{"compound": "C8H6ClNO2", "space_group": "P2_12_12_1, orthorhombic", "method": "HSE06 hybrid DFT", "calculated band gap [eV]": 4.24}
{"compound": "Zr5Cu4Al", "space_group": "P4/mmm, tetragonal", "method": "r2SCAN meta-GGA", "absorption of a small sphere in water (400 to 700 nm) [μm²/μm³]": 18, "absorption of a small sphere in water (700 to 1350 nm) [μm²/μm³]": 5.7}
{"compound": "Hf3Pd4Al", "space_group": "P4/mmm, tetragonal", "method": "r2SCAN meta-GGA", "states at Fermi level with spin-orbit coupling [per eV per atom]": 0.63}
{"compound": "Sc3Sn", "space_group": "P6_3/mmc, hexagonal", "method": "r2SCAN meta-GGA", "colour CIELAB (L*)": 77, "colour CIELAB (a*)": -3, "colour CIELAB (b*)": 8, "colour CIELAB (C*)": 8}
{"compound": "Pt2CuGe", "space_group": "P4/mmm, tetragonal", "method": "r2SCAN meta-GGA", "nearest neighbours (Pt–Cu) [Å]": 2.69, "nearest neighbours (Pt–Ge) [Å]": 2.69}
{"compound": "Y6PdP2Se3", "space_group": "C2/m, monoclinic", "method": "r2SCAN meta-GGA", "reflectance (450 nm) [%]": 26, "reflectance (550 nm) [%]": 21, "reflectance (633 nm) [%]": 24, "reflectance (650 nm) [%]": 26}
{"compound": "Mg14MnCu", "space_group": "P-6m2", "method": "r2SCAN meta-GGA", "site moments (Mn) [μB]": 4.26}
{"compound": "BiHfZrO6", "space_group": "Cmm2, orthorhombic", "method": "r2SCAN meta-GGA", "bulk over shear modulus": 2.31, "longitudinal sound speed [km/s]": 6.13, "transverse sound speed [km/s]": 3.21, "mean sound speed [km/s]": 3.59, "Debye temperature [K]": 449, "minimum lattice thermal conductivity [W/(m K)]": 1.2}
{"compound": "LaCuPO", "space_group": "P4/nmm, tetragonal", "method": "r2SCAN meta-GGA", "electrons per atom (filled shells, La 5d)": 1.4, "band centre from the Fermi level (filled shells, La 5d) [eV]": -3.74, "electrons per atom (filled shells, La 4f)": 0.2, "band centre from the Fermi level (filled shells, La 4f) [eV]": -2.70, "electrons per atom (filled shells, Cu 3d)": 9.6, "band centre from the Fermi level (filled shells, Cu 3d) [eV]": -3.41}
{"compound": "RbRe3Br10", "space_group": "C2/m, monoclinic", "method": "r2SCAN+rVV10 shifted to the HSE06 gap", "refractive index at 589 nm (at 26° from c)": 2.44, "refractive index at 589 nm (along b)": 2.86, "refractive index at 589 nm (at 28° from a)": 2.87}
{"compound": "CaBO2(OH)", "space_group": "P2_1/c, monoclinic", "method": "r2SCAN meta-GGA", "bulk modulus [GPa]": 78}
{"compound": "Ta12Sn3Bi", "space_group": "Pmmm", "method": "r2SCAN meta-GGA", "field gradient Vzz (Bi) [×10²¹ V/m²]": 2.52, "field gradient's asymmetry (Bi)": 0.04, "quadrupole coupling size (Bi) [MHz]": 25.7, "highest NQR line (Bi) [MHz]": 4.28}
{"compound": "double perovskite Mn2FeSbO6", "method": "r2SCAN+U", "sizes of spin moments (with spin-orbit coupling, Mn) [μB]": 4.20, "sizes of spin moments (with spin-orbit coupling, Fe) [μB]": 3.99}
{"compound": "SrAu2(SO4)4", "space_group": "Fddd, orthorhombic", "method": "r2SCAN shifted to the HSE06 gap", "onset of direct absorption at 1 per μm [eV]": 3.71, "calculated onset above band gap [eV]": 0.21, "onset of direct absorption at 10 per μm [eV]": 3.85, "direct absorption at 589 nm [per μm]": 0.00, "efficiency of an ideal solar cell 0.5 μm thick by direct absorption [%]": 0.5}
{"compound": "C18H12CuIN6S2", "space_group": "P-1, triclinic", "method": "r2SCAN+rVV10", "electron effective mass [m_e]": 16.00}
{"compound": "SrPd6Si6", "space_group": "Ibam", "method": "r2SCAN meta-GGA", "unscreened plasma energy of free electrons [eV]": 3.02, "least unscreened plasma energy over polarisations [eV]": 2.81, "lowest plasmon [eV]": 17.29, "sunlight absorbed by an opaque piece [%]": 45, "daylight through a 10 nm film [%]": 25, "width of hyperbolic range [eV]": 0.00}